Computed values

With vdW-DF3-opt1, we obtain for a mercury atom occupying an aluminum lattice site (next to 4 As) in Al4As3Ga2N3 (space group P3m1) (1 in 12) a density of electronic states g(E) within roughly 0.4 eV on either side of the Fermi level of 0.137 states/eV per atom.
Calculations on Cu substituting for Cd in CdIn2O4 (space group I41/amd) (1 in 4) with r2SCAN+D3(BJ) yield a M_tot per cell of 1 μ_B and a max. atomic spin moment ms of 0.705 μ_B.